{"formula": "rhombohedral graphite (carbon)", "sg": "R-3m", "case": "[11-20] axis strained uniaxially by +1.5%", "expt.": "unstrained C (diamond): band gap 5.47 eV (near room temperature)", "xc": "HSEsol", "computed bandgap [eV]": 0.00}